Simulation summary

Task: estimate the transition-state theory on r2SCAN+rVV10 result for the reaction O-[C3H9Si]* + MoCl5 → O-MoCl4* + [C3H9Si]Cl at a full inhibitor layer of (dimethylamino)trimethylsilane (bound by SiMe3(NMe2) + H* → SiC3H9* + C2H7N; 0.7 per nm²) on SiOCH model surface of methylated a-SiO₂ (2.8 Si-CH₃/nm², 1.4 OH/nm²) (1.45 nm² supercell, gas pressure 10 Pa) (remark: not checked against measurements; one patch of a glass that a learned potential made; the slab may have a lower form; with estimated vibrations).
Answer: activation energy for reaction out of the adsorbed state from the Arrhenius equation at 400 °C 1.81 eV, log10 A (s⁻¹), reaction from the adsorbed state, 400 °C 11.8, lg(k/s⁻¹) for the reaction starting from the adsorbed state, 400 °C -1.8, decadic logarithm of the reverse reaction rate constant, k in s⁻¹, at 400 °C -1.8 and log10 of the fraction of impinging molecules that react at 400 °C -15.3

Q: What does transition-state theory on rev-vdW-DF2//r2SCAN+rVV10 give for the reaction Hf(NMe2)4 → C8H23HfN4* + H* (by C-H scission; Hf(NMe2)4 = tetrakis(dimethylamido)hafnium) at a full inhibitor layer of C6H6 (bound by C6H6 → C6H5* + ½ H2; 2.7 per nm²) on bare tungsten(110) (1.48 nm² supercell, gas pressure 10 Pa) (remark: not checked against measurements; with estimated vibrations)?
A: The activation energy for reaction out of the adsorbed state from the Arrhenius equation at 250 °C is 1.34 eV, the lg(k/s⁻¹) for the reaction starting from the adsorbed state, 250 °C is -4.4 and the log10 of the fraction of impinging molecules that react at 250 °C is -16.9.